Task: estimate the PBEsol on HSE06 bands + spin-orbit coupling result for Hf2N2S (space group P-3m1).
Answer: directionally averaged electron mobility at 300 K 151.1 cm² V⁻¹ s⁻¹, μ_n (⊥ c, T = 300 K) 175.7 cm² V⁻¹ s⁻¹, electron mobility (∥ c, 300 K) 102.0 cm² V⁻¹ s⁻¹, electron mobility along the stress direction at 300 K 102.0 cm² V⁻¹ s⁻¹, mean electron mobility transverse to the applied stress at 300 K 175.7 cm² V⁻¹ s⁻¹ and hole mobility μ_h at 300 K (averaged over directions) 164.1 cm² V⁻¹ s⁻¹

Q: What does RPA@r2SCAN give for Nb3ZrN4 (space group Pm-3m) (remark: doubtful: the cell and its end members may not have kept one structure)?
A: The ΔE_mix vs. Fm-3m ZrN and Fm-3m NbN is 1.666 meV/atom.